Calculated properties

optB88-vdW//rev-vdW-DF2 predicts that the reaction Pt(MeCp)(CH3)* → Pt(MeCp)* + CH3* on Si-terminated PtSi(011) (axes b < a < c) (remark: this method puts whole depositions too far uphill) has a reaction energy at infinite separation of the adsorbed species of -1.13 eV.
transition-state theory on HSE06-D3(BJ)//r2SCAN+rVV10 with a ωB97M-V cluster correction predicts that the etch step (*O)SiCl3 + HF(g) → *OH + SiCl3F(g) (HF breaking the last Si-O back bond; once the site has reacted with 2 HCl) on OH-functionalized amorphous SiO₂ at 4.1 OH/nm² (1.45 nm² slab cell, reaction at the Si with starting bonds of 1.61 Å to O and 2.01, 2.03 and 2.04 Å to Cl, of which the 1.61 Å one is cleaved) (remark: r2SCAN+rVV10 missed its lab check on barriers; one patch of a glass that a learned potential made; one site of one small amorphous model; the surface is metastable, as it has a lower form) has a log10 of the reaction rate per free site in s⁻¹ from the gas phase at 1 Torr and 25 °C of -12.2, a log10 of the reaction rate per free site in s⁻¹ from the gas phase at 1 Torr and 250 °C of -6.0, a log10 of the reaction rate per free site in s⁻¹ from the gas phase at 1 Torr and 600 °C of -2.6, a log10 of the forward rate constant (s⁻¹) at 25 °C, starting from the adsorbed reactant of -11.7, a log10 of the forward rate constant (s⁻¹) at 250 °C, starting from the adsorbed reactant of -1.4 and a log10 of the forward rate constant (s⁻¹) at 600 °C, starting from the adsorbed reactant of 4.1.
B2GP-PLYP-D3(BJ)//ωB97X-D3(BJ) gives the gas-phase dissociative electron attachment e⁻ + Me-amd → CH3NCNCH3⁻ + CH3 (parent molecule: the neutral radical of the N,N'-dimethylacetamidinato ligand) (remark: not checked against measurements) an Eth (thermochemical, 0 K) of 1.51 eV.
r2SCAN+rVV10 predicts that one Rh atom on free-standing monolayer 1H-MoS2 with two neighbouring S vacancies in the upper face (where it lands from above) (remark: this method missed its lab check) has a vertical displacement from the sheet midplane, upward positive of 1.89 Å.